Formula	Space group	Case	Theory	Remark	Result
orthorhombic LaInO3	Pnma	Lu substituting for La, 1 in 8	rev-vdW-DF2	doubtful: it includes the strain energy of another functional's geometry	substitutional energy 0.45 eV
Al5In3Sb4As4	#8	-	hybrid DFT (HSE06)	-	computed electronic band gap 0.72 eV
ZnCd3Hg6S4Te6	#6	-	hybrid DFT (HSE06)	-	computed electronic band gap 0.00 eV
AgAu2InSb2	#115	neutral missing indium atom (VIn), 24-atom supercell, referenced to the pure elements	GAM	doubtful: it includes the strain energy of another functional's geometry	E_form -0.71 eV
SnPt2Se6	#162	two-dimensional (2D) nanosheet, number of layers: 2	rev-vdW-DF2	-	E_vac − E_CBM 4.72 eV
Ga4PAs2Sb	#6	neutral missing antimony atom (VSb), supercell size: 32 atoms	optPBE-vdW	doubtful	net magnetic moment of the simulation cell (spin only) 0.324 μ_B; largest local spin magnetic moment μ_spin 0.051 μ_B
YZr5N6(010) surface	#12	9.7 Å thick layer	r2SCAN+SOC	doubtful: it includes the strain energy of another functional's geometry	surface formation energy 2.98 J/m2
BaSrPbGe	C2	-	AM05	-	density of states N(E) averaged over approximately E_F ± 0.4 eV 0.414 states/eV per atom
NiAl2O4	#141	silver dopant on a nickel site (AgNi), 1 of 4 replaced	WC	-	density of states N(E) averaged over approximately E_F ± 0.4 eV 0.379 states/eV per atom; spin polarization around the Fermi energy -83.15 %; net magnetic moment of the simulation cell (spin only) 6.946 μ_B; largest local spin magnetic moment μ_spin 1.730 μ_B
ZrNbSi4	#22	-	DFT (PBEsol)	-	density of states N(E) averaged over approximately E_F ± 0.4 eV 0.251 states/eV per atom
TiSi2C3(11-20) surface	#156	6.3 Å thick layer	DFT (PBEsol)	-	E_vac − E_CBM 3.96 eV
Cu7Zn	#225	neutral missing copper atom (VCu) (next to 10 Cu and 2 Zn), supercell size: 32 atoms	r2SCAN+D3(BJ)-ATM	-	density of states N(E) averaged over approximately E_F ± 0.4 eV 0.289 states/eV per atom
ZrCu2In	-	slab cut parallel to the (110) plane, ca. 9 Å thick, outermost copper exchanged for cobalt	DFT (r2SCAN)	doubtful	E_vac − E_F 4.18 eV
MgCdS2	#115	neutral missing sulfur atom (VS), 32-atom supercell, referenced to the pure elements	MACE-MPA-0 (machine-learned potential)	-	E_form 3.24 eV
Cs2AsBr5	#107	neutral missing bromine atom (VBr) (site 1 of 2), 32-atom supercell, referenced to the pure elements	DFT (r2SCAN)	-	E_form 1.75 eV
LaIrNi2	#160	silver dopant on an iridium site (AgIr), 1 of 8 replaced	DFT (r2SCAN)	-	density of states N(E) averaged over approximately E_F ± 0.4 eV 0.752 states/eV per atom